DFT results

| crystal | space group | case | method | remark | result |
|---|---|---|---|---|---|
| Nb9O21(PO4) | I-4 | N on O's site, site 8g at 0.05 0.12 -0.0, in the growth that favours it most | r2SCAN with HSE06 band edges | By its imaginary polar vibration the perfect crystal would distort at 0 K, and these numbers are for the undistorted form | formation energy at the VBM for charge state +3 -3.19 eV; formation energy at the VBM for charge state +2 -1.48 eV; formation energy at the VBM for charge state 0 2.71 eV; formation energy at the VBM for charge state -1 4.34 eV |
| Ta₄Co₅As₅ (tantalum cobalt arsenide) | I4̄, No. 82 | substitutional Ge impurity at the As site (Ge_As), Wyckoff site 8g, x = 0.09, y = 0.21, z = 0.75 | r2SCAN with HSE06 band edges | - | zero-phonon line energy E_ZPL for capture of an electron by the defect with charge 0 1.02 eV; d_FC (electron capture, initial charge state 0) 0.32 eV; mean energy of the phonons coupled to electron capture by a center of charge 0 29 meV; S (Huang–Rhys, lower bound) for e⁻ capture at q = 0 11.1; classical ΔE_b for nonradiative electron capture at charge 0 0.39 eV; luminescence peak if a centre of charge 0 captures an electron radiatively 0.70 eV |
| rhombohedral lithium tantalate | - | vacancy-mediated O self-diffusion, q=+2 | RPA+ on HSE06's orbitals | not checked against measurements | barrier height for a single migration step of 2.72 Å (shortest jump length) 0.98 eV |
| As₂MgO₈Zn₂ | P2₁/c, No. 14 | substitutional N impurity at the O site (N_O), on the 4e position, fractional coordinates 0.21, 0.57, 0.14 | r2SCAN with HSE06 band edges | further charges may be stable | acceptor level (0/-) above E_v 2.80 eV; acceptor level (0/-) below E_c 2.09 eV |
| ZnBeSe2 | P-4m2 | (112) surface, ending in Se over ZnBe | DFT (r2SCAN) | - | bulk CBM minus lowest unoccupied surface-state energy 0.17 eV; mean in-plane tensile surface stress 0.4 N/m |
| BaLa₂MnS₅ (barium lanthanum manganese sulfide) | I4/mcm, No. 140 | (101) face, La-terminated, with S beneath, from the bulk band edges | DFT (r2SCAN) | - | ionization potential 4.1 eV |
| wurtzite beryllium oxide | P6₃mc, No. 186 | substitutional Mg impurity at the Be site (Mg_Be), growth conditions giving the lowest defect formation energy | r2SCAN with HSE06 band edges | further charges may be stable | formation energy at the VBM for charge state 0 1.33 eV; formation energy at the VBM for charge state -1 10.75 eV; formation energy at the VBM for charge state -2 20.10 eV |
| YTiSi (yttrium titanium silicide) | P4/nmm, No. 129 | (100) face, YTiSi-terminated, with YTiSi beneath | DFT (r2SCAN) | - | surface energy σ 1.7 J/m^2 |
| Sr₂TbAlSe₅ (strontium terbium aluminum selenide) | Cmc2₁, No. 36 | substitutional Mg impurity at the Al site (Mg_Al), growth conditions giving the lowest defect formation energy | r2SCAN+rVV10 with HSE06 band edges | - | formation energy at the VBM for charge state +1 0.43 eV; formation energy at the VBM for charge state 0 0.75 eV; formation energy at the VBM for charge state -1 1.31 eV |
| Pb₃ZrTi₂O₉ (lead zirconium titanium oxide) | Pmm2, No. 25 | missing O atom (v_O), 1d position, fractional coordinates 0.5, 0.5, 0.11 | hybrid DFT (HSE06) | further charges may be stable | double donor level (2+/+) above E_v 2.97 eV; double donor level (2+/+) below E_c 0.42 eV |
| GeAs2-type silicon diphosphide | - | substitutional C impurity at the P site (C_P), 4h site at (0.04, 0.88, 0.5) | r2SCAN+rVV10 with HSE06 band edges | - | emission FWHM at 300 K for electron capture in charge state 0 0.29 eV |
| α-quartz silica | P3₂21, No. 154 | substitutional Ga impurity at the Si site (Ga_Si), growth conditions giving the lowest defect formation energy | r2SCAN with HSE06 band edges | further charges may be stable | formation energy at the VBM for charge state 0 2.11 eV; formation energy at the VBM for charge state -1 4.70 eV |
| CsOsP (cesium osmium phosphide) | P4/nmm, No. 129 | - | r2SCAN+rVV10 | - | magnetic moment per atom 0.1 μB/atom |
| Mg3HgO4 | Cmmm | F on O's site, site 4h at 0.22 0 0.5 | hybrid DFT (HSE06) | - | donor level (+/0) above E_v 2.15 eV; donor level (+/0) below E_c 0.00 eV |
| La₃ZnAlS₇ (lanthanum zinc aluminum sulfide) | P6₃, No. 173 | substitutional N impurity at the S site (N_S), Wyckoff position 2b at (1/3, 2/3, 0.78), growth conditions that minimize the defect formation energy | r2SCAN with HSE06 band edges | - | formation energy with the Fermi level at midgap 2.43 eV |
| Sr2Al2O5 | Ima2 | Mg on Al's site, site 4a at 0 0 0.5, in the growth that favours it most | r2SCAN with HSE06 band edges | further charges may be stable; Its formation energy is below zero at every Fermi level, so either the crystal takes up this defect in bulk, or a competing phase that would limit it isn't listed | formation energy at the VBM for charge state +1 0.48 eV; formation energy at the VBM for charge state 0 -0.14 eV; formation energy at the VBM for charge state -1 1.02 eV |